Compound & Symmetry & System & Method & Result \\
\hline
YSn$_2$N$_3$ & P$\bar{3}$m1 & - & r2SCAN & softest optical mode frequency at q = 0 (negative if unstable) -545.2 1/cm \\
MgCdSe2 & P-4m2 & +1.5% biaxial strain in the (100) plane & r2SCAN & softest optical mode frequency at q = 0 (negative if unstable) 41.14 1/cm; average high-frequency dielectric constant 5.218; n$_{avg}$ (long-wavelength limit, mean over directions) 2.284 \\
PbGeSTe & Cm & - & r2SCAN & softest optical mode frequency at q = 0 (negative if unstable) -46.76 1/cm \\
Sn2GeSi5 & Pm & - & r2SCAN & softest optical mode frequency at q = 0 (negative if unstable) 54.09 1/cm \\
BiNbO$_4$ & Cm & - & MACE-MPA-0 (machine-learned potential) & softest optical mode frequency at q = 0 (negative if unstable) 34.78 1/cm \\
NaICl$_2$ & C2/c & biaxially strained by +2% in the (001) plane & PBEsol & softest optical mode frequency at q = 0 (negative if unstable) 27.83 1/cm \\
Ni2Co3Pd & P-6m2 & -1.5% biaxial strain in the (11-20) plane & EAM (force field) & softest optical mode frequency at q = 0 (negative if unstable) 57.11 1/cm \\
ordered Mg$_{0.8}$Zn$_{0.2}$Se & R3m & - & r2SCAN & softest optical mode frequency at q = 0 (negative if unstable) 34.20 1/cm; average high-frequency dielectric constant 4.638; n$_{avg}$ (long-wavelength limit, mean over directions) 2.154; birefringence Δn (n$_e$ − n$_o$) -0.033 \\